Computed values

According to r²SCAN+rVV10, the reaction Et* + H* → C2H6 (ligand's removal by adsorbed hydrogen; following C2H6 → Et* + H*) on bare Cu(111) (0.88 nm² cell) (remark: not checked against measurements) has an activation energy of 0.72 eV and an activation energy of the reverse reaction starting from the adsorbed products of 1.39 eV. At the rev-vdW-DF2//r²SCAN+rVV10 level, the reaction PH2C(CH3)3(g) → PHC(CH3)3* + H* (dissociative adsorption; PHC(CH3)3 goes to the In atom and H to the As atom) at a threefold atom at the trench's edge and the dimer atom that it bears (bare In and bare As) on clean InAs(001)-β2(2×4) (2.96 nm² cell) (remark: r2SCAN+rVV10 missed its lab check on barriers) shows an Ea from the adsorbed state of 1.23 eV, a ΔE‡ measured from the infinitely separated reactants of 0.27 eV and a reverse barrier of 0.75 eV. At the r²SCAN+rVV10 level, the reaction O-H* + Ti(OiPr)4 → O-Ti(OiPr)3* + iPrOH (first ligand exchange) on OH-terminated β-Ga2O3(010) with 5.8 terminal OH/nm² plus 5.8 bridging OH/nm² (1.37 nm² simulation cell) (remark: this method missed its lab check on barriers; crowded by its periodic images) shows an Ea from the adsorbed state of 0.16 eV, a ΔE‡ measured from the infinitely separated reactants of -1.79 eV and an activation energy of the reverse reaction starting from the adsorbed products of 0.16 eV. At the rev-vdW-DF2//r²SCAN+rVV10 level, the etch step (*Ge)2(*GeH)Ge(OH) + H2O(g) + NH3(g) → (*Ge)2Ge(OH)2 + *GeH2 + NH3(g) (H2O breaking the Ge-Ge dimer bond, with NH3 as the proton's relay) on Ge(100)-(2×1), with one H on each dimer atom (1.28 nm² cell) (remark: r2SCAN+rVV10 missed its lab check on barriers; a higher saddle may lie on the way; other bonds change too; the saddle covers only part of the step) shows an Ea (from the adsorbed state) of 0.91 eV, a transition-state energy minus the sum of the isolated reactant energies of -0.05 eV and a reverse barrier height measured from the adsorbed product state of 0.60 eV. According to rev-vdW-DF2//r²SCAN+rVV10, the etch step (*Si)3Si• + C2F6(g) → (*Si)3SiF + CF3(CF2)(g) (the dangling bond taking F from C2F6) on (111) surface of silicon with every outermost atom terminated by a single hydrogen atom (lateral cell size: 1.15 nm²) (remark: r2SCAN+rVV10 missed its lab check on barriers; semilocal DFT tends to lower or remove radicals' barriers) has an Ea (from the adsorbed state) of 0.85 eV, a transition-state energy minus the sum of the isolated reactant energies of 0.68 eV, a reverse barrier height measured from the adsorbed product state of 1.33 eV and a ΔE_overall (maximum of later-state minus earlier-state energy, incl. desorption) of 0.85 eV. At the HSE06-D3(BJ)//r²SCAN+rVV10 level, the reaction In(CH3)2* → InCH3* + CH3* (decomposition of an adsorbed fragment; the group's CH3 moves to a surface Si atom that is three or more bonds from its site, and its In atom bonds to a surface Si atom that is two bonds from its site) at the two atoms of one dimer (Si-In(CH3)2 and Si-CH3) on otherwise clean Si0.5Ge0.5(001)(2×1) of an unrelaxed epilayer lattice-locked to silicon, −2.0% biaxial strain (2.36 nm² simulation cell) (remark: r2SCAN+rVV10 missed its lab check on barriers; a state with two lone dangling bonds may have a lower, spin-polarized form; one random arrangement of the alloy) shows an E_act, measured from the start of the reaction coordinate of 0.01 eV and a reverse barrier of 1.32 eV. According to HSE06-D3(BJ)//r²SCAN+rVV10, the reaction AsH3(g) + Cl* → AsH2* + HCl(g) (exchange with a surface group; the molecule's H atom bonds to the surface group's Cl atom, and the rest of the molecule stays on the surface) at a surface Al atom on otherwise clean AlSb(110) (a neighbouring Sb bears H, 1.61 nm² cell) (remark: not checked against measurements; a lower path may exist; no saddle was found; the barrier may be largely the molecule's release from another site) has an Ea from the adsorbed state of 2.28 eV. At the RPBE//r²SCAN+rVV10 level, the reaction O-AlMeCl* + H2O2 → O-AlCl(OOH)* + CH4 (co-reactant's ligand exchange; following O-H* + AlMe2Cl → O-AlMeCl* + CH4; the grafted Al is bonded to one O and one OH of the surface) on α-cristobalite SiO2(101) with 4.9 single silanols per nm² (1.63 nm² cell) (remark: r2SCAN+rVV10 missed its lab check on barriers) shows an activation energy Ea measured from the adsorbed state of 0.98 eV, an energy of the activated complex with the isolated reactants taken as zero of 0.61 eV and an Ea,rev (from adsorbed products) of 1.81 eV. At the r²SCAN+rVV10 level, the reaction In(CH3)2* → InCH3* + CH3* (decomposition of an adsorbed fragment; the group's CH3 moves to a surface As atom that is bonded to its site, and its In atom bonds to a surface As atom that is two bonds from its site) at a threefold atom at the trench's edge and the dimer atom that it bears (Ga-CH3 and As-In(CH3)2) on otherwise clean GaAs(001)-β2(2×4) surface (2.55 nm² simulation cell) (remark: this method missed its lab check on barriers; other bonds change too; the saddle covers only part of the step; the surface rearranged as it relaxed) shows an activation energy of 2.26 eV. According to HSE06-D3(BJ)//r²SCAN+rVV10, the ligand transfer F* + HBr → Br* + HF, which hands Br to a top Si atom (originally bonded to 3 N and 1 F) on Si3N4(0001) (beta phase) with surface concentrations of 6.0 × 10¹⁴ F/cm² and 6.0 × 10¹⁴ NH/cm² (in-plane supercell area: 1.50 nm2) (remark: r2SCAN+rVV10 missed its lab check on barriers) has an Ea from the adsorbed state of 2.15 eV, a relative energy of the transition state, with the separated reactants as zero of 1.86 eV, an Ea,rev (from the adsorbed products) of 1.56 eV and a max_(i<j) (Ej − Ei) along the reaction path, including desorption of 2.15 eV. At the ωB97M-V//r²SCAN+rVV10 level, the reaction O-Sn(tBu)(NMe2)2* + H2O → O-Sn(tBu)(NMe2)(OH)* + HNMe2 (co-reactant's ligand exchange; following O-H* + Sn(tBu)(NMe2)3 → O-Sn(tBu)(NMe2)2* + HNMe2; the grafted Sn is bonded to one O of the surface) on hydroxylated bixbyite In2O3(111), with 3.4 bridging OH per nm² (1.78 nm² cell) (remark: r2SCAN+rVV10 missed its lab check on barriers; a higher saddle may lie on the way) shows an Ea from the adsorbed state of 1.25 eV, a ΔE‡ measured from the infinitely separated reactants of 0.51 eV and an activation energy of the reverse reaction starting from the adsorbed products of 0.69 eV. At the rev-vdW-DF2//r²SCAN+rVV10 level, the reaction H2S(g) → SH* + H* (dissociative adsorption) at the two atoms of one dimer (bare As and bare As) on clean AlAs(001) with the β form of the centred (4×4) reconstruction (dimer in the middle of its block, 1.28 nm² surface cell) (remark: r2SCAN+rVV10 missed its lab check on barriers) shows an activation energy Ea measured from the adsorbed state of 1.21 eV, an energy of the activated complex with the isolated reactants taken as zero of 1.01 eV, a reverse barrier of 0.24 eV and an overall ΔE‡ (greatest rise from any state to any that follows it) of 1.21 eV.